r2SCAN run on tetragonal V2Mn5Co2Ga3 (No. 119) finished: magnetization M = 0.14 μ_B/atom